When C2H4* on Ir(100) (1.19 nm² surface supercell) is calculated with rev-vdW-DF2 (remark: a forced packing, past saturation), the mean adsorption energy per adsorbate (negative if bound) (7.6 per nm²) is -0.82 eV.